Calculated properties

When KTaMo2O9 (Cm) is calculated with r2SCAN, of the electrons alone, at long wavelengths, the refractive index is 2.115 and the birefringence is 0.170.
When brannerite-type CdV2O6 (C2/m) is calculated with r2SCAN, of the electrons alone, at long wavelengths, the refractive index is 2.319 and the birefringence is 0.332.
We ran r2SCAN, of the electrons alone, at long wavelengths on monocalcium aluminate (C2) and found that its refractive index is 1.666 and its birefringence is 0.029. Measurements on CaAl2O4 (P21/c) find a refractive index of 1.643 (at 589 nm) and a size of the birefringence of 0.02 (single crystal, at 589 nm).
When TiOF2 (P2/m) is calculated with r2SCAN, of the electrons alone, at long wavelengths, the refractive index is 1.891 and the birefringence is 0.547.
When Na2PtSe2 (Cmc2_1) is calculated with r2SCAN, of the electrons alone, at long wavelengths, the refractive index is 2.568.
When sodium hexafluorohafnate (P2_1/c) is calculated with r2SCAN, of the electrons alone, at long wavelengths, the refractive index is 1.428 and the birefringence is 0.015.
When lithium metatitanate (Imm2) is calculated with r2SCAN, of the electrons alone, at long wavelengths, the refractive index is 2.140 and the birefringence is 0.390.
When KAgO (I4/mmm) is calculated with r2SCAN, of the electrons alone, at long wavelengths, the refractive index is 1.912 and the birefringence is 0.229.
When KPt2S3 (R-3m) is calculated with r2SCAN, of the electrons alone, at long wavelengths, the refractive index is 2.750 and the birefringence is 1.154.
We ran r2SCAN, of the electrons alone, at long wavelengths on monoclinic scandium oxyfluoride and found that its refractive index is 1.873 and its birefringence is 0.180.
When barium zinc orthosilicate (I-4) is calculated with r2SCAN, of the electrons alone, at long wavelengths, the refractive index is 1.723 and the birefringence is 0.016.
When calcium cyanamide (R-3m) is calculated with r2SCAN, of the electrons alone, at long wavelengths, the refractive index is 1.790 and the birefringence is 0.463.
We ran r2SCAN, of the electrons alone, at long wavelengths on KNa2BeF5 (I4/mcm) and found that its refractive index is 1.380 and its birefringence is 0.005.
We ran r2SCAN, of the electrons alone, at long wavelengths on magnesium thiocyanate (P2_1/c) and found that its refractive index is 1.749 and its birefringence is 0.404.
When BaNdO(BO3) (Pm) is calculated with r2SCAN, of the electrons alone, at long wavelengths, the refractive index is 1.870 and the birefringence is 0.038.
We ran r2SCAN, of the electrons alone, at long wavelengths on CaPa2N4 (Pnma) and found that its refractive index is 2.888 and its birefringence is 0.172.